compound  symmetry  system  functional  remark  displacement of Co from the lattice site [Å]
c-elemental silicon  -  Co_Si center, charge -1  r²SCAN  rough, as its electronic state depends on the k-points; its structure depends on the supercell's size  0.26
MgO  Fm-3m  Co on Mg's site, charge +1  r²SCAN  -  0.00
bixbyite diindium trioxide  Ia-3  Co_In center, S6-symmetric In site, neutral  r²SCAN  -  0.00